PdRh2S4 (Fd-3m) / DFT (r2SCAN) / bulk modulus B_0 127 GPa
Sc4Ge3 (I-43d) / DFT (r2SCAN) / bulk modulus B_0 87 GPa
Sc₂Pt₄GaAl (#38) / DFT (r2SCAN) / bulk modulus B_0 160 GPa
Y₂Pd₉Zn (#123) / DFT (r2SCAN) / bulk modulus B_0 145 GPa
Ca₄As₂N (#139) / DFT (r2SCAN) / bulk modulus B_0 58 GPa
HfNbMo₆ (#38) / DFT (r2SCAN) / bulk modulus B_0 233 GPa
Pu2C3-type dicerium tricarbide / DFT (r2SCAN) / bulk modulus B_0 122 GPa
CaPd₄Al₆ (#187) / DFT (r2SCAN) / bulk modulus B_0 119 GPa
AgCrSnSe3 (Cmcm) / DFT (r2SCAN) / bulk modulus B_0 45 GPa
HoCu4Cd (F-43m) / DFT (r2SCAN) / bulk modulus B_0 117 GPa
Rh₅Ga₄Al (#123) / DFT (r2SCAN) / bulk modulus B_0 212 GPa
Li6Sr3Ta2O11 (Pmma) / DFT (r2SCAN) / bulk modulus B_0 102 GPa
KHoMo₂O₈ (#60) / DFT (r2SCAN) / bulk modulus B_0 37 GPa
TbPd₂Si₂ (#139) / DFT (r2SCAN) / bulk modulus B_0 143 GPa
Ti4GeSiC2 (P-6m2) / DFT (r2SCAN) / bulk modulus B_0 170 GPa
VMnRhIr (#47) / DFT (r2SCAN) / bulk modulus B_0 208 GPa
Ba₂ZnAl₄Si₃ (#115) / DFT (r2SCAN) / bulk modulus B_0 60 GPa
Ba₄GeP (#123) / DFT (r2SCAN) / bulk modulus B_0 27 GPa
Pd₄AgBi (#12) / DFT (r2SCAN) / bulk modulus B_0 140 GPa
SnO(SO₄) (#15) / DFT (r2SCAN) / bulk modulus B_0 67 GPa
Mn6GaSnC2 (P4/mmm) / DFT (r2SCAN) / bulk modulus B_0 104 GPa
Ti₂FeRu (#225) / DFT (r2SCAN) / bulk modulus B_0 216 GPa
Mo₂CrIr₅ (#38) / DFT (r2SCAN) / bulk modulus B_0 317 GPa
Sn4SbTe7 (P-3m1) / r2SCAN+rVV10 / bulk modulus B_0 34 GPa